Simulation summary

| Formula | Symmetry | System | Functional | Remark | Result |
|---|---|---|---|---|---|
| gaseous Si(NMe2)(OH) | - | name: (dimethylamido)(hydroxo)silicon | binary-encounter-Bethe (BEB) theory on G0W0 levels//ωB97X-D3(BJ) | not checked against measurements | total electron-impact ionization cross section Q_ion(70 eV) 13.8 Å²; total electron-impact ionization cross section Q_ion(100 eV) 13.4 Å²; total electron-impact ionization cross section Q_ion(200 eV) 10.6 Å²; total electron-impact ionization cross section Q_ion(500 eV) 6.23 Å²; total electron-impact ionization cross section Q_ion(1000 eV) 3.77 Å² |
| gaseous RhCl5 | - | - | ωB97M-V//ωB97X-D3(BJ) | the singlet is spin-contaminated, so the true gap may be twice this | singlet–triplet gap (ES − ET) 5.4 kJ mol⁻¹ |
| Cl-doped α-Ga2O3 (R-3c) with 4.17% of the O sites substituted (2.6×10²¹ cm⁻³) | - | periodic array of neutral dopants, at the undoped r2SCAN lattice, no spin-orbit coupling | r²SCAN | not checked against measurements | EF relative to the CB edge (undoped host, equal number of excess electrons, jellium countercharge) 1.813 eV |
| polar orthorhombic (Pca21) HfO2 with Ca on 3.12% of the cation sites, compensating vacancies on 1.56% of the O sites and uncompensated vacancies on 3.12% of the O sites | - | stress-free, one quasi-random Hf31CaO61 cell | r2SCAN+rVV10 | - | volume per cation 33.13 Å^3; mean polar off-site displacement of the anion sublattice from fluorite 0.281 angstrom |
| (100) surface of Si0.5Ge0.5 in the 2×1 reconstruction with one H at each end of every dimer | - | etch step (*Ge)2(*SiH)Ge• + FNO(g) → (*Ge)2(*SiH)GeF + NO(g) (the dangling bond taking F from FNO), 1.22 nm² cell | rev-vdW-DF2//r2SCAN+rVV10 | not checked against measurements; one random arrangement of the alloy | energy of the adsorbed products relative to the separated reactants -1.88 eV |
| (110) surface of ZnF2 | - | ligand transfer F* + CCl4 → Cl* + CFCl3, which hands Cl to a top Zn atom (originally bonded to 5 F), 1.65 nm² cell | rev-vdW-DF2//r2SCAN+rVV10 | r2SCAN+rVV10 missed its lab check on barriers; the saddle may be that of another motion | ΔE‡ relative to the adsorbed state 0.92 eV; transition-state energy vs. reactants at infinite separation 0.35 eV; reverse activation barrier relative to the adsorbed products 1.37 eV; largest cumulative energy rise from any state to a later one on the reaction and desorption pathway 0.92 eV |
| aqueous conversion of [Sn(C2H3N3)2(H2O)3]²⁺ (roughly square pyramidal, singlet, ligand bound by 2 ring N, protonated at ring N ×2) to [Sn(C2H3N3)2(H2O)]²⁺ (trigonal pyramidal, singlet, ligand bound by 2 ring N, protonated at ring N ×2) | - | balanced by liquid water; ligand, in any protonation state: 1,2,4-triazole | r2SCAN-D4/SMD//B3LYP-D4 with no outer waters | not checked against measurements | ΔG° at 25 °C 2.7 kJ mol⁻¹ |
| orthorhombic HfO2(010) slab | Pca21 | polar orthorhombic structure, axes b < c < a, 20.1 Å slab, with a stepped cut in a cell of 5.24 × 10.10 Å, for the O atom 0.39 Å below the outermost atom | r²SCAN | - | Bader charge -1.24 e; closest O-Hf contact 1.956 angstrom |
| HF-mediated oxidation of the Si-H linkage of cluster Si(GeH3)3-H (SiGe model) by peracetic acid in H2O | - | 3 further explicit waters, etchant at 1 mol/L, its parts already together, one-step oxidation | PBE0-D3(BJ)/SMD//B3LYP-D4 | this method missed its lab check; the change with temperature is unreliable; another saddle is lower in this method | log10 of the Eyring rate constant per bond (s⁻¹) at 80 °C and 1 M preassociated etchant -6.0 |
| tetragonal P42/nmc ZrO2 with Ti substituting 12.5% of the cations | - | clamped to the polar phase's (111) plane at -2% biaxial strain, in its own lowest orientation, one quasi-random Zr28Ti4O64 cell | r2SCAN+rVV10 | this method missed its lab check; the tetragonal cell is distorted, and is tetragonal only on average | relative energy with respect to the ferroelectric Pca2_1 film -16.0 meV per formula unit |
| cubic Al3Sc | Pm-3m | L12 structure, in uniaxial strain normal to (111), lateral lattice held | r²SCAN | - | spacing of the Al-Al neighbours stretched most by the load at 15% strain in tension 3.182 angstrom; spacing of the Al-Al neighbours stretched most by the load at 18% strain in tension 3.243 angstrom; spacing of the Al-Al neighbours stretched most by the load at 21% strain in tension 3.304 angstrom; spacing of the Al-Al neighbours stretched most by the load at 24% strain in tension 3.365 angstrom |
| α-quartz SiO2 | P3221 | V_Si–H_i, net spin 1 μB at charge -2 and 0 μB at charge -3, in a metastable form at charge -2 | r²SCAN | one charge is never the lowest (negative U); an unsure charge correction; such values missed their lab check | reorganisation energy λ for q = -2, starting at the q = -3 equilibrium geometry 0.80 eV; S (q = -2, from the q = -3 geometry) 17; ħΩ (charge -2, -2/-3 configuration coordinate) 33 meV; reorganisation energy λ for q = -3, starting at the q = -2 equilibrium geometry 1.03 eV; S (q = -3, from the q = -2 geometry) 20; ħΩ (charge -3, -2/-3 configuration coordinate) 41 meV |